First-principles data

- tetragonal V5CoSi2 (P-4m2): r²SCAN bulk modulus 218 GPa
- PbCO3 (Pmmn): M08-HX calculated minimum direct band gap 7.775 eV; vs observed: PbCO3 (Pnma): band gap = 4.4 eV